Simulation summary

Q: What does r²SCAN+U give for CaMnP4O12 (C2/c)?
A: The volume is 13.4 A^3/atom.

Task: estimate the r2SCAN meta-GGA result for Mg2NiPt (Fm-3m).
Answer: K0 112 GPa

Task: estimate the r2SCAN meta-GGA result for the (130) surface of Ti4N5 (I4/m).
Answer: work function φ 3.72 eV

Task: estimate the the study of a defect (r²SCAN, against HSE06's band edges) result for the point defect H(i) in benitoite-type BaSi4O9.
Answer: ΔHf of the defect at EF = E_VBM + Eg/2 in its most favorable growth limit 1.53 eV

Q: What does r2SCAN meta-GGA give for Re3I5Cl4 (P2_1/m)?
A: The shear modulus G is 2 GPa and the tensile modulus is 6 GPa.

Task: estimate the DFT (PBEsol) result for the (310) surface plane of KMo4O6 (P4/mbm).
Answer: E_surf 1.40 J m⁻²

Q: What does r2SCAN meta-GGA give for the (010) surface of Cs2Sc4O7 (P21/c)?
A: The valence band maximum below the vacuum level is 2.67 eV.

Task: estimate the r2SCAN meta-GGA result for Li8Sr (I4/mmm).
Answer: theoretical band gap Eg 0.00 eV

Task: estimate the r2SCAN meta-GGA result for Na2La14Ge7Te8 (R-3m).
Answer: ΔEf -1.43 eV atom⁻¹

Q: What does r²SCAN+U give for LiMg2AlV4O8 (C222)?
A: The shear modulus G is 114 GPa and the tensile modulus is 282 GPa.

Q: What does r2SCAN meta-GGA give for GdPaO4 (Pmmn)?
A: The crystal density is 9.46 g cm⁻³, the energy relative to competing phases is 15 meV per atom and the cohesive energy Ec is 7.58 eV atom⁻¹.

Q: What does DFT (PBEsol) give for Th4HfGe3 (I4/mcm)?
A: The K0 is 93 GPa.